At the r2SCAN level, an In atom (with a share of the trapped electrons; neighbours O at 2.07, 2.17 and 2.18 Å; nearest metal In at 2.89 Å; 1.57 Å from the defect) at an O vacancy with one H 2.6 Å away (charge -1; as H on metal; the missing O was bonded to 2 In and 2 Zn; the metals nearest to the vacant site are In at 1.6 Å, In at 1.9 Å, Zn at 2.6 Å, Zn at 2.7 Å and Zn at 2.9 Å) in amorphous InGaZnO_x (In/Ga/Zn molar ratio 5/1/6) (remark: such values missed their lab check, which had only other elements; a learned potential made the glass; it may ionize in a larger cell; metals trap two of the electrons, and in HSE06 such forms are almost never as stable as charge +1) shows a ¹¹⁵In quadrupolar coupling constant C_Q of -375 MHz and an EFG asymmetry parameter η of 0.73.
According to r2SCAN with semicore states, an O atom (bonded to 2 In and 2 Zn at 1.99 to 2.25 Å) in amorphous ternary oxide containing indium and zinc in a mole ratio of 1 to 2 (defect-free quenched configuration #6) (remark: such values missed their lab check; a learned potential made the glass) has an electric quadrupole coupling constant C_Q of the O-17 nucleus of 2.18 MHz.
At the PBEsol level, Mo-site Ti at the commensurate tetragonal MoSi2(110)/TiN(111) heterointerface, N-terminated on the TiN side (interfacial solute density of one atom per 0.71 nm², 4:9 surface cells in coincidence at 0.1°, TiN side strained by 0.9% and 0.6%) (remark: not checked against measurements; an idealized interface, with no sites tried inside the TiN; the solute relaxes over 1 Å off that site) shows an E_seg,min (from a substitutional site in bulk MoSi2, negative if bound) of -2.31 eV.
According to RPBE ΔSCF on r2SCAN+rVV10 geometries, a surface Ag atom (bonded to 9 Ag, and to N of the adsorbate; level with the adsorbate-free surface's top heavy atom; one of 2 alike) beside the adsorbed product of the step N2H4 → NHNH2* + H* (N2H4 dissociates at a bond to H) on clean Ag(111) surface (at a coverage of 0.87/nm²) (remark: the product may have lower forms) has an Ag 3d5/2 BE (vs. EF, one-point calibration to experiment) of 368.07 eV and a binding energy offset of the silver 3d5/2 photoemission peak from the substrate's own peak of -0.24 eV.
At the PBEsol on HSE06 geometries level, the Nb_Zr–Ga_Zr center in monoclinic zirconia (charge -1, spin 1/2, about C1 symmetry, nucleus: O with 1 Nb at 1.99 Å, 1 Zr at 2.03 Å and 1 Ga at 2.09 Å, 1.99 Å from the atom with the most spin) shows an a_iso(¹⁷O) of 4.09 MHz, an anisotropic part b of the ¹⁷O hyperfine interaction (A∥ = a_iso + 2b) of -2.24 MHz, a CQ(¹⁷O) of 0.95 MHz and an integrated spin magnetization in the atom's Voronoi volume of 0.023 electrons.
According to r2SCAN+rVV10, wurtzite GaN alloyed with Gd at 33.3% of the cation sites ((0001) film, +3% biaxial strain, one Ga32Gd16N48 SQS, lowest-barrier unconstrained switching path found, 48 f.u.) (remark: 4f levels left out) has a cell volume per cation at the saddle point of 27.97 Å³, a saddle-point c/a ratio of 1.498 and a calculated electronic band gap (at the transition state) of 1.6 eV.
At the ωB97X-D3(BJ) level, the entrance-channel complex of the gas-phase TaF5 + GeH3 → TaF4 + GeH3F abstraction (multiplicity: doublet) shows a r(Ta–F) of the scissile bond of 1.88 Å, a Mayer bond index of the Ta-F bond that the reaction cleaves of 1.02, a Ge-F bond distance (bond that forms during the reaction) of 3.15 Å and a Mayer bond order of the Ge–F bond formed in the reaction of 0.00.
At the PBEsol on HSE06 geometries level, C on N's site next to Ga on Al's site in wurtzite AlN (P63mc) (charge +1, spin 1, about C1 symmetry, nucleus: Ga with 3 N at 1.90 to 1.94 Å and 1 C at 2.00 Å, part of the defect, 2.0 Å from the atom with the most spin) (remark: the isotropic part lacks core polarization) shows a Fermi contact term for ⁶⁹Ga of -61.5 MHz and a ⁶⁹Ga anisotropic hyperfine parameter b (A∥ = a + 2b) of 8.59 MHz.
According to HSE06 ΔSCF, a Si atom (bonded to 1 O at 1.68 Å and 3 Si at 2.36 to 2.38 Å; 1.9 Å from the defect's centre; 2.6 Å into the Si from the interface) at a regular Si-Si bond with added Cl (charge 0; spin moment 1 μB; 1.0 Å into the Si from the interface) in a stack of SiO2/Si(001) (model 2) (remark: atoms' shifts narrowly missed their lab check; one small model of the interface; the mean of any spin-split line; the named bond stays whole, and another breaks; the frozen core made Si's shifts 12% too large in test molecules) has a Si 2p BE shift vs. the same atom without the defect of 0.07 eV.
According to HSE06 on r2SCAN geometries, an In atom (bonded to 4 O; 2.81 Å from the defect) at interstitial H (charge +1; as a hydroxyl; nearest metals Zn at 2.3 Å, Zn at 2.4 Å, In at 2.6 Å, In at 2.8 Å and In at 2.9 Å) in amorphous In-Zn oxide (In:Zn = 1:3) (remark: such values missed their lab check, which had only other elements; a learned potential made the glass) has a ¹¹⁵In quadrupolar coupling constant C_Q of 300 MHz.
At the PBEsol on HSE06 geometries level, Cu on Hf's site in HfSiO4 (I41/amd) (charge -2, spin 1/2, about C2v symmetry, nucleus: Cu with 4 O at 2.06 to 2.11 Å, part of the defect and with the most spin) shows an integrated spin magnetization in the atom's Voronoi volume of 0.696 electrons.
At the ωB97M-V/C-PCM//B3LYP-D4 level, the aqueous cleavage of the In-O bond of In(OH)2(H2O)-OGa(OH)2(H2O) (a cluster model of an oxide of In, Ga, Zn or Sn, such as IGZO or ITO) by HF (3 further explicit waters, etchant at 1 mol/L, a path on which the metal first binds the new group) (remark: this method missed its lab check; includes the metal's uptake of water; the metal may hold too few waters; forms with a further bridge, which can be much lower, were left out) shows a product-complex free energy at 25 °C, referenced to the free reactants of -81.5 kJ/mol.